Calculated properties

compound	system	functional	remark	effective coordination number CN_eff for cation plane 7, starting from the surface with positive polarization charge	effective coordination number CN_eff for cation plane 8, starting from the surface with positive polarization charge
polar o-phase (Pca21) Hf0.5Zr0.5O2 (101) film with 8 layers of metal ions and vacuum on both sides	polar axis along c, alternating Hf and Zr planes, 1 NH3 adsorbed per 37 Å² surface cell on each side	r2SCAN+rVV10	not checked against measurements; it may have no barrier to the lower form; only metastable	6.2	5.6